Relaxed structures from a DFT study of interstitial N in MgZn3Se4 (P-43m)

They can include metastable forms and reference structures, such as a clean host or a free molecule. Learned potentials proposed many of the starting structures, and made any amorphous part.

A periodic cell (Mg12NSe48Zn36, atomic moments summing to 0.7 μB), relaxed in r2SCAN:
97
Lattice="5.7376 11.4751 5.7376 5.7376 5.7376 -11.4751 -5.7376 11.4751 -5.7376" pbc="T T T"
Se 1.475 18.677 -15.721
Zn 2.873 22.939 -14.315
Zn 2.741 17.378 -14.093
Se 4.243 12.874 -12.854
Se 1.425 15.736 -12.879
Se 4.275 24.413 -12.933
Se 4.288 18.771 -12.82
Mg 0.001 11.476 -11.464
Mg 5.754 11.43 -11.415
Zn 2.868 14.347 -11.429
Mg -0.016 17.245 -11.427
Mg 5.762 17.221 -11.424
Zn 2.877 20.179 -11.382
Se 4.261 9.976 -9.985
Se 1.458 12.941 -9.987
Se 7.219 12.936 -9.986
Se 4.274 15.749 -9.986
Se -1.49 15.758 -10.002
Se 1.471 18.72 -9.981
Se 7.23 18.701 -9.98
Se 4.319 21.556 -9.967
Zn 5.72 8.591 -8.578
Zn 2.867 11.465 -8.607
Zn 5.736 14.331 -8.596
Zn -0.004 14.374 -8.611
Zn 2.874 17.237 -8.595
Zn 5.756 20.105 -8.588
Zn 2.881 22.987 -8.581
Zn 5.756 25.827 -8.64
Se 4.247 7.2 -7.187
Se 1.481 9.987 -7.226
Se 7.197 10.005 -7.185
Se 4.266 12.935 -7.212
Se -1.495 12.991 -7.245
Se 7.213 15.742 -7.212
Se 1.477 15.756 -7.214
Se 4.279 18.7 -7.202
Se 1.479 21.503 -7.199
Se 7.223 21.501 -7.198
Se 4.3 24.441 -7.206
Zn 2.877 2.882 -5.759
Mg -0.126 11.387 -5.836
Mg 5.742 17.21 -5.752
Zn 8.616 20.075 -5.753
Zn 2.853 8.624 -5.721
Mg -5.718 11.462 -5.732
Mg 5.728 11.479 -5.731
Zn 2.854 14.328 -5.741
Zn 8.6 14.339 -5.743
Zn -2.861 14.352 -5.734
Mg -0.01 17.197 -5.744
Zn 2.866 20.084 -5.733
N -1.556 9.958 -5.402
Se 1.442 7.205 -4.253
Se 4.259 10.009 -4.263
Se 1.425 12.923 -4.344
Se 7.207 12.943 -4.268
Se -1.473 15.739 -4.255
Se 4.279 15.719 -4.308
Se 10.008 15.743 -4.277
Se 1.46 18.67 -4.289
Se 7.217 18.672 -4.297
Se 4.268 21.482 -4.261
Se -1.131 10.337 -3.648
Zn 2.849 5.724 -2.859
Zn 2.833 11.501 -2.909
Zn 0.012 14.321 -2.884
Zn 5.732 14.34 -2.878
Zn 2.857 17.163 -2.93
Zn 8.602 17.211 -2.88
Zn -0.016 20.064 -2.89
Zn 5.752 20.065 -2.888
Zn 2.852 22.966 -2.882
Zn 5.727 8.628 -2.838
Zn 0.113 8.448 -2.632
Se 4.29 18.595 -1.565
Se 1.452 4.258 -1.459
Se 4.261 7.197 -1.469
Se 4.251 12.947 -1.492
Se 1.465 15.742 -1.482
Se 7.205 15.744 -1.482
Se 1.413 21.493 -1.541
Se 1.536 10.016 -1.386
Zn 2.91 20.071 -0.184
Mg 5.729 11.491 -0.017
Zn 2.865 14.347 -0.017
Mg 5.733 17.203 -0.011
Mg 0.062 17.26 0.01
Zn 2.915 8.589 0.051
Se 7.204 12.959 1.439
Se 1.562 18.76 1.44
Se 4.288 10.026 1.476
Se 4.269 15.74 1.461
Zn 2.874 17.21 2.847
Zn 2.89 11.479 2.888
Zn 5.741 14.336 2.855
Se 4.296 12.942 4.276

A periodic cell (Mg6NSe24Zn18, charge -1), relaxed in r2SCAN with forces of up to 0.16 eV/Å left:
49
Lattice="-5.7376 -5.7376 5.7376 -5.7376 5.7376 5.7376 -5.7376 0 -11.4751" pbc="T T T"
Se -7.205 1.456 -7.232
Mg -5.717 0.024 -5.758
Zn -8.662 -2.68 -5.695
Zn -8.632 2.846 -5.746
Se -9.921 -4.286 -4.334
Se -7.185 -1.353 -4.206
Se -10.043 1.479 -4.241
Zn -11.38 3.095 -2.951
Zn -11.436 -2.922 -2.92
Zn -2.83 -0.046 -2.917
Zn -5.729 2.836 -2.877
Zn -14.229 -0.163 -2.847
Zn -8.638 0.032 -2.814
N -12.864 0.29 -1.666
Se -9.926 -1.589 -1.499
Se -4.242 -1.508 -1.525
Se -7.193 1.464 -1.451
Se -9.881 4.407 -1.49
Se -12.616 2.069 -1.187
Mg -11.6 -0.154 -0.228
Mg -17.126 -0.008 -0.084
Zn -8.533 -2.932 -0.027
Mg -5.729 -0.061 -0.049
Zn -8.653 2.836 -0.025
Se -7.172 -1.511 1.45
Se -1.465 -1.396 1.373
Se -10.035 1.354 1.38
Se -4.279 1.425 1.404
Se -7.197 4.216 1.426
Se -9.967 -4.282 1.461
Se -12.916 -1.541 1.459
Zn -5.669 -2.886 2.835
Zn -14.197 0.038 2.818
Zn -8.627 -0.037 2.815
Zn -2.866 0.005 2.834
Zn -11.433 2.838 2.769
Zn -5.77 2.783 2.835
Se -7.146 -4.32 4.181
Se -9.985 -1.519 4.246
Se -4.321 -1.381 4.247
Se -7.244 1.419 4.243
Se -4.321 4.139 4.22
Se -12.809 1.447 4.265
Zn -8.575 -2.976 5.641
Zn -8.591 2.848 5.717
Mg -11.38 -0.036 5.778
Mg -5.796 0.008 5.785
Se -7.19 -1.641 7.094
Se -9.891 1.424 7.26

A periodic cell (Mg6NSe24Zn18, charge -1), relaxed in r2SCAN:
49
Lattice="-5.7376 -5.7376 5.7376 -5.7376 5.7376 5.7376 -5.7376 0 -11.4751" pbc="T T T"
Se -7.158 1.397 -7.337
Zn -8.578 2.862 -6.102
Zn -8.606 -2.776 -5.797
Mg -5.803 0.035 -5.673
Se -12.717 4.389 -4.482
Se -9.977 1.543 -4.36
Se -9.903 -4.128 -4.179
Se -7.287 -1.407 -4.221
Zn -11.522 2.909 -2.975
Zn -11.509 -2.804 -2.913
Zn -5.764 -2.849 -2.89
Zn -8.766 0.024 -2.843
Zn -2.798 0.099 -2.826
Zn -5.778 2.736 -2.686
Se -13.032 1.568 -1.611
Se -4.261 -1.43 -1.532
Se -10.199 -1.382 -1.39
Se -7.331 1.391 -1.378
Se -10.122 4.316 -1.446
Se -7.203 -4.021 -1.235
Mg -12.072 -0.165 -0.051
Mg -5.77 -0.073 -0.009
Zn -8.776 2.851 0.014
Zn -8.741 -2.676 0.121
Mg -15.889 -0.615 0.448
N -13.848 -1.194 0.459
Se -4.247 1.438 1.331
Se -10.23 1.423 1.371
Se -7.325 4.294 1.368
Se -10.063 -4.222 1.516
Se -7.258 -1.398 1.559
Se -12.857 -1.186 2.11
Zn -5.863 2.787 2.632
Zn -2.784 -0.042 2.671
Zn -8.783 0.057 2.825
Zn -5.789 -2.9 2.895
Zn -14.41 0.291 3.258
Se -4.235 -1.405 4.157
Se -7.256 1.475 4.164
Se -7.053 -4.358 4.327
Se -10.037 -1.468 4.322
Zn -8.496 -2.916 5.619
Mg -5.701 0.069 5.634
Zn -8.496 2.981 5.651
Mg -11.481 0.049 5.779
Se -7.163 -1.422 7.098
Se -9.976 1.609 7.105
Zn -8.642 0.039 8.436
Se -10.098 -1.531 9.599

A periodic cell (Mg6NSe24Zn18, atomic moments summing to 0.7 μB), relaxed in r2SCAN with forces of up to 0.26 eV/Å left:
49
Lattice="-5.7376 -5.7376 5.7376 -5.7376 5.7376 5.7376 -5.7376 0 -11.4751" pbc="T T T"
Zn -8.553 -0.023 -8.558
Se -7.148 1.427 -7.187
Se -9.934 -1.473 -7.142
Zn -8.571 -2.936 -5.711
Mg -5.762 -0.136 -5.741
Mg -11.363 0.007 -5.657
Zn -8.542 2.831 -5.737
Se -9.996 -4.328 -4.274
Se -7.174 -1.563 -4.213
Se -4.329 1.293 -4.228
Se -9.893 1.46 -4.198
Se -12.885 4.28 -4.237
Zn -11.553 -2.924 -2.972
Zn -11.425 2.846 -2.854
Zn -2.852 -0.074 -2.795
Zn -8.504 -0.043 -2.797
Zn -14.327 0.064 -2.845
Se -10.072 -1.564 -1.59
Se -9.941 4.216 -1.454
Se -15.663 -1.44 -1.425
Se -12.86 1.448 -1.429
Se -7.076 1.439 -1.39
Se -4.305 -1.447 -1.329
Zn -8.836 -3.404 -0.276
Mg -11.329 -0.015 0.031
Zn -8.528 2.83 0.031
Mg -5.729 -0.025 0.353
Se -7.983 -1.371 0.618
Se -12.845 -1.522 1.429
Se -4.165 1.521 1.544
Se -7.142 4.256 1.515
Se -9.864 1.443 1.569
N -6.75 -1.08 1.979
Zn -5.822 -2.615 2.845
Zn -14.314 -0.126 2.788
Zn -11.415 -2.885 2.897
Zn -11.38 2.84 2.918
Zn -5.648 2.906 2.927
Zn -8.229 0.008 2.966
Se -7.183 -4.218 4.208
Se -9.875 -1.441 4.203
Se -12.858 1.281 4.177
Se -7.077 1.56 4.411
Mg -5.744 -5.72 5.695
Zn -8.578 -2.864 5.708
Mg -11.366 -0.049 5.767
Zn -8.602 2.892 5.818
Se -7.225 -1.428 7.182
Se -10.052 1.548 7.266

A periodic cell (Mg6NSe24Zn18, atomic moments summing to 0.7 μB), relaxed in r2SCAN:
49
Lattice="-5.7376 -5.7376 5.7376 -5.7376 5.7376 5.7376 -5.7376 0 -11.4751" pbc="T T T"
Se -7.159 -1.421 -10.016
Zn -8.553 0.032 -8.584
Se -7.165 1.497 -7.174
Se -9.889 -1.436 -7.135
Zn -8.559 -2.864 -5.675
Mg -11.403 0.026 -5.733
Mg -5.762 -0.03 -5.711
Zn -8.584 2.876 -5.705
Se -12.883 -1.44 -4.289
Se -9.981 -4.271 -4.247
Se -7.23 -1.422 -4.187
Se -4.335 1.41 -4.194
Se -9.975 1.497 -4.222
Zn -11.47 -2.863 -2.89
Zn -11.453 2.91 -2.864
Zn -5.774 -2.763 -2.778
Zn -14.266 -0.025 -2.847
Zn -2.827 0.017 -2.829
Zn -8.573 0.073 -2.773
Zn -5.768 2.892 -2.822
Se -10.061 -1.433 -1.477
Se -12.913 1.507 -1.46
Se -7.217 -4.25 -1.41
Se -15.703 -1.448 -1.442
Se -4.215 -1.44 -1.425
Se -7.124 1.477 -1.372
Se -9.991 4.274 -1.426
Zn -8.826 -3.026 -0.053
Mg -11.49 0.037 0.039
Zn -8.586 2.861 0.03
Mg -5.615 -0.041 0.179
Se -7.799 -1.132 1.151
Se -12.936 -1.448 1.496
Se -10.101 1.582 1.519
Se -4.161 1.553 1.493
Se -7.201 4.279 1.506
N -6.048 -1.463 1.613
Zn -5.522 -2.848 2.853
Zn -14.339 -0.008 2.907
Zn -5.676 2.902 2.864
Zn -8.798 0.184 3.033
Se -7.141 -4.17 4.194
Se -10.039 -1.446 4.328
Se -7.146 1.485 4.263
Mg -5.721 -5.671 5.702
Zn -8.535 -2.819 5.721
Zn -8.546 2.886 5.747
Mg -11.481 0.03 5.809
Se -9.887 1.419 7.199

A periodic cell (Mg6NSe24Zn18, charge +2, net moment 1 μB), relaxed in HSE06 with forces of up to 0.17 eV/Å left:
49
Lattice="-5.7376 -5.7376 5.7376 -5.7376 5.7376 5.7376 -5.7376 0 -11.4751" pbc="T T T"
Se -7.153 1.477 -7.317
Zn -8.593 -2.781 -5.864
Zn -8.554 2.92 -5.941
Mg -5.761 -0.005 -5.809
Se -10.094 -4.138 -4.424
Se -9.912 1.555 -4.375
Se -7.211 -1.451 -4.34
Zn -11.556 -2.756 -2.989
Zn -8.647 -0.002 -2.96
Zn -11.495 2.857 -3.033
Zn -5.737 -2.813 -2.933
Zn -2.824 -0.035 -2.892
Zn -9.033 -5.048 -2.543
Zn -5.351 2.333 -2.497
Se -9.876 4.27 -1.655
Se -12.953 1.525 -1.561
Se -10.07 -1.433 -1.522
Se -4.291 -1.439 -1.522
Se -7.197 -4.106 -1.387
Se -7.258 1.355 -1.419
Mg -11.69 -0.086 -0.099
Mg -0.048 -0.008 -0.073
Zn -8.651 -2.697 0.039
Zn -8.646 2.801 0.048
Mg -5.718 -0.068 0.055
N -13.068 -1.463 0.827
Se -9.962 -4.328 1.372
Se -1.493 -1.445 1.404
Se -10.168 1.404 1.386
Se -4.271 1.504 1.411
Se -7.237 4.223 1.432
Se -7.244 -1.42 1.517
Se -13.079 -1.456 2.493
Zn -2.888 0.023 2.795
Zn -8.658 0.077 2.815
Zn -5.741 2.852 2.836
Zn -5.752 -2.847 2.86
Se -7.239 -4.24 4.226
Se -10.102 -1.431 4.209
Se -4.292 -1.401 4.209
Se -7.251 1.498 4.219
Zn -8.59 -2.839 5.722
Mg -5.717 0.09 5.67
Zn -8.634 2.895 5.679
Mg -11.539 0.013 5.772
Se -7.242 -1.346 7.113
Se -10.064 1.527 7.139
Zn -8.659 0.087 8.518
Se -10.016 -1.415 9.924

A periodic cell (Mg6NSe24Zn18, charge +1, net moment 2 μB), relaxed in HSE06 with forces of up to 0.37 eV/Å left:
49
Lattice="-5.7376 -5.7376 5.7376 -5.7376 5.7376 5.7376 -5.7376 0 -11.4751" pbc="T T T"
Se -7.177 1.456 -7.326
Zn -8.597 2.941 -6.031
Zn -8.597 -2.815 -5.814
Mg -11.437 0.104 -5.766
Mg -5.83 0.038 -5.72
Se -10.031 -4.232 -4.365
Se -9.91 1.619 -4.362
Se -7.244 -1.458 -4.283
Zn -11.484 2.918 -2.976
Zn -5.775 -2.865 -2.91
Zn -11.473 -2.819 -2.946
Zn -2.88 0.004 -2.879
Zn -8.63 0.056 -2.947
Zn -5.455 2.603 -2.542
Se -12.968 1.54 -1.575
Se -9.991 -1.445 -1.537
Se -4.321 -1.45 -1.521
Se -7.235 -4.191 -1.4
Se -7.267 1.446 -1.422
Se -10.094 4.28 -1.428
Mg -11.607 -0.06 -0.203
Mg -0.031 -0.001 -0.062
Zn -8.63 -2.753 0.037
Mg -5.751 -0.023 0.014
Zn -8.716 2.834 0.044
N -13.007 -1.467 0.464
Se -10.02 -4.257 1.435
Se -1.498 -1.448 1.39
Se -10.168 1.371 1.414
Se -4.277 1.483 1.425
Se -7.288 4.257 1.433
Se -7.235 -1.416 1.504
Se -12.903 -1.378 2.19
Zn -2.898 -0.011 2.803
Zn -5.79 2.855 2.793
Zn -5.755 -2.844 2.865
Zn -8.657 0.047 2.85
Zn -14.678 0.332 3.152
Se -7.227 -4.246 4.242
Se -4.298 -1.423 4.248
Se -7.237 1.491 4.232
Se -9.978 -1.412 4.357
Zn -8.641 2.896 5.67
Zn -8.547 -2.847 5.775
Mg -11.533 0.016 5.782
Se -7.168 -1.384 7.163
Se -10.049 1.526 7.153
Zn -8.636 0.066 8.514
Se -10.079 -1.405 9.863

A periodic cell (Mg6NSe24Zn18, net moment 1 μB), relaxed in HSE06 with forces of up to 0.12 eV/Å left:
49
Lattice="-5.7376 -5.7376 5.7376 -5.7376 5.7376 5.7376 -5.7376 0 -11.4751" pbc="T T T"
Se -7.196 1.418 -7.327
Zn -8.577 2.9 -5.95
Zn -8.602 -2.827 -5.801
Mg -5.805 0.03 -5.731
Se -9.996 -4.258 -4.334
Se -7.245 -1.451 -4.282
Se -12.903 -1.411 -4.293
Se -9.935 1.572 -4.341
Zn -11.474 2.923 -2.967
Zn -11.462 -2.856 -2.915
Zn -5.77 -2.876 -2.912
Zn -8.652 0.022 -2.909
Zn -2.903 0.019 -2.879
Zn -5.669 2.701 -2.627
Se -12.965 1.557 -1.577
Se -4.318 -1.453 -1.506
Se -10.03 -1.44 -1.5
Se -10.081 4.293 -1.451
Se -7.241 -4.157 -1.381
Se -7.284 1.404 -1.392
Mg -11.657 -0.043 -0.129
Mg -5.765 -0.041 0.024
Zn -8.684 2.879 0.014
Zn -8.668 -2.769 0.055
N -13.083 -1.454 0.341
Se -1.482 -1.444 1.373
Se -10.114 1.449 1.384
Se -4.293 1.477 1.425
Se -7.271 4.299 1.425
Se -10.062 -4.244 1.476
Se -7.256 -1.43 1.521
Se -12.61 -1.133 2.079
Zn -8.71 0.048 2.843
Zn -2.897 -0.023 2.791
Zn -5.806 2.87 2.791
Zn -5.766 -2.853 2.87
Zn -14.504 0.189 3.061
Se -4.303 -1.428 4.249
Se -7.249 1.481 4.224
Se -7.23 -4.254 4.259
Se -10.001 -1.44 4.349
Mg -5.72 0.088 5.712
Zn -8.636 2.887 5.676
Zn -8.57 -2.841 5.77
Mg -11.516 0.038 5.756
Se -10.036 1.519 7.171
Zn -8.631 0.037 8.554
Se -10.079 -1.449 9.875
Mg -11.466 0.002 11.41

A periodic cell (Mg6NSe24Zn18, charge -1), relaxed in HSE06 with forces of up to 0.24 eV/Å left:
49
Lattice="-5.7376 -5.7376 5.7376 -5.7376 5.7376 5.7376 -5.7376 0 -11.4751" pbc="T T T"
Se -7.156 -1.452 -9.957
Zn -8.6 -0.016 -8.556
Se -7.149 1.435 -7.213
Se -9.944 -1.497 -7.128
Mg -5.765 -0.136 -5.762
Zn -8.531 -2.948 -5.725
Mg -11.36 0.013 -5.665
Zn -8.528 2.851 -5.749
Se -9.987 -4.345 -4.307
Se -7.172 -1.545 -4.217
Se -4.339 1.266 -4.24
Se -9.884 1.472 -4.214
Zn -11.542 -2.915 -3.009
Zn -2.867 -0.064 -2.777
Zn -8.492 -0.027 -2.778
Zn -14.305 0.069 -2.838
Zn -11.422 2.837 -2.847
Se -10.048 -1.586 -1.637
Se -9.928 4.225 -1.462
Se -15.67 -1.439 -1.438
Se -12.798 1.396 -1.396
Se -7.066 1.457 -1.398
Se -4.321 -1.42 -1.303
Zn -8.768 -3.388 -0.252
Zn -8.523 2.824 0.044
Mg -11.156 -0.059 0.079
Mg -5.86 -0.119 0.374
Se -8.101 -1.308 0.594
Se -12.808 -1.511 1.396
Se -4.218 1.477 1.511
Se -7.144 4.279 1.518
Se -9.836 1.485 1.62
N -6.781 -1.03 2.005
Zn -5.882 -2.548 2.801
Zn -14.292 -0.134 2.764
Zn -11.402 -2.887 2.883
Zn -11.366 2.87 2.92
Zn -5.661 2.887 2.913
Zn -8.167 -0.066 3.03
Se -12.84 1.262 4.146
Se -7.183 -4.222 4.213
Se -9.901 -1.438 4.223
Se -7.082 1.593 4.457
Zn -8.618 -2.897 5.704
Mg -11.369 -0.033 5.773
Zn -8.628 2.899 5.838
Se -7.239 -1.432 7.147
Se -10.068 1.547 7.299
Mg -11.498 0.001 11.424

A periodic cell (Mg6NSe24Zn18, charge -3), relaxed in HSE06 with forces of up to 0.11 eV/Å left:
49
Lattice="-5.7376 -5.7376 5.7376 -5.7376 5.7376 5.7376 -5.7376 0 -11.4751" pbc="T T T"
Se -7.26 1.432 -7.244
Se -9.931 -1.552 -7.139
Mg -5.708 0.01 -5.796
Mg -11.418 -0.088 -5.738
Zn -8.627 2.756 -5.725
Zn -8.261 -3.206 -5.346
Se -10.083 1.464 -4.261
Se -10.319 -4.191 -4.232
Se -7.254 -1.158 -4.224
Zn -5.76 2.759 -2.861
Zn -11.449 2.968 -2.877
Zn -11.56 -2.756 -2.767
Zn -2.915 -0.067 -2.838
Zn -8.705 0.067 -2.756
Se -12.934 1.485 -1.705
Se -4.353 -1.552 -1.551
Se -9.924 4.367 -1.545
Se -15.728 -1.442 -1.445
Se -7.192 1.459 -1.38
Se -10.167 -1.317 -1.313
Se -7.271 -4.187 -1.156
Mg -5.714 -0.079 -0.025
Zn -8.595 2.96 -0.03
Zn -8.718 -2.749 0.092
Mg -11.727 0.262 0.278
Se -1.499 -1.435 1.412
N -12.871 1.377 1.431
Se -9.998 -4.306 1.498
Se -12.948 -1.729 1.46
Se -7.173 -1.454 1.531
Se -9.741 1.492 1.483
Se -4.303 1.455 1.457
Se -7.157 4.285 1.509
Zn -11.836 2.548 2.549
Zn -14.041 0.359 2.567
Zn -5.688 -2.832 2.912
Zn -2.934 -0.062 2.876
Zn -8.506 0.049 2.913
Zn -5.723 2.873 2.907
Se -7.247 -4.259 4.219
Se -10.029 -1.449 4.24
Se -7.141 1.485 4.37
Mg -5.787 -5.701 5.709
Zn -8.649 -2.883 5.703
Zn -8.658 2.927 5.697
Mg -11.487 0.012 5.753
Se -7.272 -1.468 7.157
Se -10.035 1.497 7.173
Zn -8.621 0.039 8.531

A periodic cell (Mg6NSe24Zn18, charge +3), relaxed in HSE06 with forces of up to 0.16 eV/Å left:
49
Lattice="-5.7376 -5.7376 5.7376 -5.7376 5.7376 5.7376 -5.7376 0 -11.4751" pbc="T T T"
Se -7.174 -1.442 -9.982
Zn -8.551 0.036 -8.581
Se -9.986 -1.431 -7.17
Se -7.213 1.511 -7.16
Zn -8.118 -2.442 -6.04
Se -10.338 -4.602 -5.678
Mg -5.702 0.117 -5.659
Mg -11.418 0.046 -5.648
Zn -8.507 2.913 -5.586
Se -12.823 -1.485 -4.17
Se -7.104 -1.399 -4.167
Se -9.935 1.493 -4.225
N -10.234 -4.497 -4.029
Zn -3.111 -0.005 -3
Zn -11.358 -3.062 -2.883
Zn -11.375 2.914 -2.885
Zn -14.261 -0.029 -2.829
Zn -8.592 0.035 -2.792
Se -7.25 -4.244 -1.505
Se -9.976 -1.535 -1.506
Se -12.848 1.467 -1.466
Se -7.183 1.519 -1.409
Se -10.031 4.348 -1.407
Se -4.178 -1.469 -1.35
Se -15.764 -1.237 -1.167
Zn -8.514 -2.788 0.011
Mg -11.386 -0.034 0.016
Mg -5.721 0.044 0.039
Zn -8.617 2.902 0.015
Se -10.001 -4.091 1.519
Se -7.14 -1.437 1.548
Se -12.952 -1.32 1.546
Se -9.95 1.474 1.488
Se -4.194 1.496 1.497
Se -7.186 4.341 1.574
Zn -5.792 2.696 2.744
Zn -14.519 0.104 2.843
Zn -5.696 -2.853 2.889
Zn -8.571 0.048 2.911
Zn -11.409 2.818 2.896
Zn -11.516 -2.749 2.965
Se -9.925 -1.437 4.33
Se -7.183 1.567 4.399
Se -6.981 -4.284 4.551
Mg -6.957 4.556 4.685
Mg -11.514 0.007 5.681
Zn -8.549 -2.759 5.849
Zn -8.694 2.768 6.061
Se -10.08 1.332 7.32

A periodic cell (Mg6NSe24Zn18, charge -2, net moment 1 μB), relaxed in HSE06:
49
Lattice="-5.7376 -5.7376 5.7376 -5.7376 5.7376 5.7376 -5.7376 0 -11.4751" pbc="T T T"
Se -7.207 1.438 -7.274
Se -9.912 -1.538 -7.146
Mg -11.442 -5.685 -5.756
Mg -5.68 0.036 -5.794
Zn -8.622 2.753 -5.774
Zn -8.171 -3.098 -5.474
Se -10.08 1.466 -4.299
Se -10.07 -4.211 -4.249
Se -7.248 -1.138 -4.229
Se -4.269 1.442 -4.204
Zn -6.159 -3.065 -3.073
Zn -11.432 2.986 -2.919
Zn -11.463 -2.797 -2.818
Zn -2.909 -0.058 -2.804
Zn -8.729 0.091 -2.763
Zn -5.771 2.752 -2.806
Se -12.926 1.49 -1.741
Se -15.726 -1.459 -1.476
Se -4.368 -1.535 -1.526
Se -9.934 4.361 -1.541
Se -10.15 -1.342 -1.333
Se -7.246 1.462 -1.348
Se -7.276 -4.196 -1.145
Mg -5.736 -0.064 -0.001
Zn -8.691 2.935 0.007
Zn -8.726 -2.745 0.127
Mg -11.802 0.173 0.176
Se -1.473 -1.408 1.392
N -12.841 1.405 1.431
Se -12.954 -1.745 1.469
Se -9.961 1.481 1.498
Se -4.3 1.454 1.464
Se -7.216 4.255 1.514
Se -7.209 -1.424 1.556
Zn -13.942 0.257 2.643
Zn -5.693 -2.819 2.917
Zn -2.913 -0.052 2.867
Zn -8.621 0.047 2.916
Zn -5.747 2.856 2.893
Se -7.213 -4.266 4.249
Se -10.051 -1.465 4.286
Se -7.197 1.473 4.331
Zn -8.633 -2.896 5.719
Mg -5.702 -0.074 5.697
Zn -8.653 2.931 5.7
Mg -11.501 -0.01 5.799
Se -7.22 -1.494 7.154
Se -10.034 1.499 7.18
Zn -8.622 0.006 8.505

A periodic cell (Mg6NSe24Zn18, charge +3), relaxed in DD-RSH-CAM with forces of up to 0.27 eV/Å left:
49
Lattice="-5.7376 -5.7376 5.7376 -5.7376 5.7376 5.7376 -5.7376 0 -11.4751" pbc="T T T"
Se -7.17 -1.447 -9.982
Zn -8.554 0.028 -8.577
Se -9.995 -1.434 -7.154
Se -7.204 1.506 -7.163
Zn -8.115 -2.442 -6.021
Se -10.341 -4.607 -5.711
Mg -5.704 0.122 -5.66
Mg -11.416 0.05 -5.649
Zn -8.499 2.906 -5.583
Se -12.812 -1.481 -4.181
Se -7.084 -1.384 -4.157
Se -9.938 1.485 -4.23
N -10.237 -4.501 -4.08
Zn -3.115 0.014 -3.003
Zn -11.349 -3.075 -2.911
Zn -11.373 2.909 -2.877
Zn -14.259 -0.039 -2.825
Zn -8.592 0.036 -2.784
Se -7.248 -4.254 -1.498
Se -9.991 -1.534 -1.509
Se -12.85 1.457 -1.451
Se -7.174 1.519 -1.398
Se -10.035 4.363 -1.401
Se -4.167 -1.46 -1.338
Se -15.786 -1.232 -1.144
Zn -8.514 -2.78 0.007
Mg -11.383 -0.036 0.012
Mg -5.719 0.04 0.032
Zn -8.614 2.913 0.022
Se -10.016 -4.083 1.505
Se -7.131 -1.425 1.543
Se -12.951 -1.304 1.537
Se -9.957 1.468 1.478
Se -4.195 1.479 1.481
Se -7.178 4.354 1.585
Zn -5.777 2.693 2.737
Zn -14.532 0.118 2.821
Zn -5.7 -2.854 2.89
Zn -8.566 0.06 2.915
Zn -11.4 2.819 2.907
Zn -11.521 -2.739 2.961
Se -9.928 -1.426 4.335
Se -7.17 1.576 4.411
Se -6.969 -4.307 4.57
Mg -6.97 4.543 4.692
Mg -11.523 0.001 5.679
Zn -8.552 -2.758 5.849
Zn -8.705 2.754 6.077
Se -10.097 1.309 7.323

A periodic cell (Mg6NSe24Zn18, charge +2, net moment 1 μB), relaxed in DD-RSH-CAM with forces of up to 0.17 eV/Å left:
49
Lattice="-5.7376 -5.7376 5.7376 -5.7376 5.7376 5.7376 -5.7376 0 -11.4751" pbc="T T T"
Se -7.137 1.472 -7.302
Zn -8.592 -2.781 -5.864
Zn -8.555 2.924 -5.932
Mg -5.745 -0.022 -5.825
Se -10.101 -4.149 -4.444
Se -7.195 -1.443 -4.352
Se -9.912 1.546 -4.382
Zn -11.562 -2.757 -3.006
Zn -8.645 -0.008 -2.956
Zn -11.493 2.847 -3.032
Zn -5.74 -2.813 -2.926
Zn -2.825 -0.032 -2.902
Zn -9.026 -5.026 -2.546
Zn -5.379 2.316 -2.507
Se -9.842 4.253 -1.677
Se -10.079 -1.44 -1.523
Se -4.297 -1.425 -1.518
Se -12.942 1.511 -1.548
Se -7.187 -4.102 -1.366
Se -7.26 1.321 -1.394
Mg -11.675 -0.094 -0.101
Mg -0.056 -0.01 -0.076
Zn -8.646 -2.69 0.048
Mg -5.719 -0.075 0.065
Zn -8.646 2.779 0.052
N -13.057 -1.448 0.848
Se -9.974 -4.336 1.352
Se -1.484 -1.438 1.408
Se -10.185 1.389 1.384
Se -4.276 1.506 1.398
Se -7.235 4.223 1.422
Se -7.236 -1.412 1.528
Se -13.071 -1.423 2.506
Zn -2.887 0.033 2.797
Zn -8.661 0.081 2.824
Zn -5.738 2.855 2.837
Zn -5.75 -2.848 2.868
Se -7.24 -4.244 4.233
Se -10.144 -1.419 4.191
Se -4.294 -1.39 4.216
Se -7.245 1.499 4.229
Zn -8.603 -2.822 5.707
Mg -5.714 0.095 5.667
Zn -8.635 2.904 5.682
Mg -11.546 0.013 5.775
Se -7.24 -1.332 7.095
Se -10.073 1.522 7.131
Zn -8.66 0.09 8.518
Se -10.02 -1.406 9.935

A periodic cell (Mg6NSe24Zn18, charge +1, net moment 2 μB), relaxed in DD-RSH-CAM with forces of up to 0.44 eV/Å left:
49
Lattice="-5.7376 -5.7376 5.7376 -5.7376 5.7376 5.7376 -5.7376 0 -11.4751" pbc="T T T"
Se -7.164 1.451 -7.314
Zn -8.599 2.938 -6.029
Zn -8.598 -2.813 -5.813
Mg -11.435 0.105 -5.766
Mg -5.83 0.031 -5.718
Se -10.035 -4.244 -4.38
Se -9.916 1.612 -4.367
Se -7.24 -1.451 -4.286
Zn -11.471 -2.822 -2.953
Zn -11.483 2.918 -2.972
Zn -5.776 -2.866 -2.909
Zn -2.881 0.005 -2.884
Zn -8.632 0.056 -2.941
Zn -5.457 2.603 -2.546
Se -12.963 1.531 -1.566
Se -10.001 -1.444 -1.529
Se -4.329 -1.44 -1.515
Se -7.226 -4.201 -1.393
Se -7.262 1.438 -1.412
Se -10.101 4.284 -1.419
Mg -11.6 -0.055 -0.206
Mg -0.035 -0.001 -0.062
Zn -8.625 -2.754 0.038
Mg -5.753 -0.024 0.014
Zn -8.72 2.829 0.046
N -13.001 -1.461 0.456
Se -10.029 -4.264 1.419
Se -1.491 -1.442 1.386
Se -10.182 1.357 1.409
Se -4.285 1.476 1.415
Se -7.281 4.261 1.424
Se -7.226 -1.408 1.501
Se -12.894 -1.369 2.177
Zn -2.896 -0.008 2.805
Zn -5.788 2.856 2.794
Zn -5.755 -2.844 2.868
Zn -8.658 0.048 2.853
Zn -14.676 0.33 3.148
Se -7.224 -4.254 4.25
Se -7.227 1.485 4.24
Se -4.304 -1.414 4.255
Se -9.988 -1.403 4.364
Zn -8.642 2.897 5.668
Zn -8.547 -2.842 5.775
Mg -11.534 0.016 5.783
Se -10.059 1.522 7.145
Se -7.158 -1.372 7.158
Zn -8.638 0.069 8.511
Se -10.084 -1.395 9.874
